Q: What does r2SCAN+rVV10 on rescaled r2SCAN geometries give for interstitial F in RuAl in Pm-3m (under 1 bar each of HF and H2, if no compound forms) (remark: not checked against measurements)?
A: The log10 of the solubility in F atoms per host atom (100 °C) is -52.9, the log10 of the solubility in F atoms per host atom (400 °C) is -31.0 and the log10 of the solubility in F atoms per host atom (800 °C) is -20.8.

Task: estimate the DFT-PBEsol result for Sc-doped m-Hf₀.₅Zr₀.₅O₂ (P21/c), 6.25 cat% Sc, with 1.56% compensating O vacancies (epitaxially strained to the (111) plane of the polar phase at +2% biaxial strain, in its own lowest-energy orientation, single Hf₁₅Zr₁₅Sc₂O₆₃ SQS) (remark: not checked against measurements).
Answer: energy relative to the polar Pca21 film -16.1 meV per formula unit

Task: estimate the DFT (LDA) result for t-HfO₂:Al (P42/nmc) with 18.8% Al on the cation sublattice and 4.69% charge-compensating V_O on the O sublattice (σ = 0, single SQS configuration, Hf₂₆Al₆O₆₁) (remark: not checked against measurements; the tetragonal cell is distorted, and is tetragonal only on average).
Answer: shortest edge of the pseudocubic cell 4.940 Å, middle edge of the pseudocubic cell 4.998 Å and longest edge of the pseudocubic cell 5.080 Å

Q: What does ωB97M-V//PBE0-D3(BJ) give for the gas-phase reaction AlF3(AsH3) → AlF3 + AsH3 (remark: this method missed its lab check)?
A: The bond dissociation enthalpy at 298 K is 65.2 kJ/mol, the Gibbs energy of reaction at 298 K and 1 bar is 26 kJ/mol, the Gibbs energy of reaction at 500 K and 1 bar is -2 kJ/mol and the Gibbs energy of reaction at 700 K and 1 bar is -29 kJ/mol.